First-principles data

Compound	Symmetry	System	Theory	Result
Rb2GaCrF6	Fm-3m	-	r2SCAN+U	energy above the convex hull 92 meV per atom; density ρ 4.05 g/cm3
C5H9Cl4FeN2	P21	-	r2SCAN+rVV10	largest sphere-integrated spin magnetic moment 3.78 μ_B; average spin splitting in the highest 1 eV of occupied states 0.004 eV; mean spin-splitting energy over the first 1 eV of the unoccupied bands 0.00 eV; total energy of the lowest non-AM ordering minus that of the lowest AM ordering 0.0 meV per magnetic atom
HfIrPdGa	F-43m	-	DFT (r2SCAN)	L* value 70; a* coordinate in CIELAB color space -5; CIELAB b* 1; CIE 1976 a,b chroma 5
C11H9Cl2NO6	P-1	-	r2SCAN+rVV10	electron effective mass at 15° from [1−11] 23 m_e; effective mass of electrons at an angle of 22° to the normal of the (100) plane 29 m_e
SrSnBi4	C2/m	119Sn Mössbauer spectroscopy	r2SCAN+rVV10	Sn isomer shift δ (vs. CaSnO3 or SnO2) 2.91 mm/s; electric quadrupole splitting at the tin nucleus 0.63 mm/s; electric field gradient Vzz at Sn -7.57 ×10²¹ V/m²; (Vxx − Vyy)/Vzz at the Sn site 0.06
Co3NiAlGe3	R3	-	DFT (r2SCAN)	Drude plasma frequency 1.04 eV; rms band velocity at the Fermi level 1.92 ×10⁵ m/s; ρλ 90.7 ×10⁻¹⁶ Ω m²; smallest principal plasma frequency 0.76 eV; largest principal plasma frequency 1.15 eV; electrical resistivity times electron mean free path (ρ·λ) for transport along the best axis 75.2 ×10⁻¹⁶ Ω m²
Y8GeSi3Se4	R-3m	-	DFT (r2SCAN)	avg. Bader charge (Y) 1.76 e; avg. Bader charge (Ge) -2.04 e; avg. Bader charge (Si) -2.06 e; avg. Bader charge (Se) -1.47 e
Ag3Au2Ge	Imma	-	DFT (r2SCAN)	formation energy per atom 0.07 eV per atom